First-principles data

At the PET-OMat-S (machine-learned potential) level, the Sc-Hf-Pd-Pt compound Sc2Hf2Pd9Pt3 (space group Fmm2, #42) shows a ΘD (elastic) of 323.1 K.